First-principles data

compound; case; method; remark; (+1/-1) charge transition level above the VBM of In0.5Ga0.5As [eV]
interstitial H near the interface of Al2O3 on cation-terminated In0.5Ga0.5As(001); 0.4 Å into the amorphous Al2O3 from interface 1, the upper cation-terminated (001) face of In0.5Ga0.5As against Al2O3, bonded to 1 O at charge +1, bonded to 1 In at charge -1; HISS; "one site in one model; one charge is only metastable; includes a wider rearrangement of the stack; not converged with the cell's size; the same calculation in HSE06 missed its lab check"; 1.37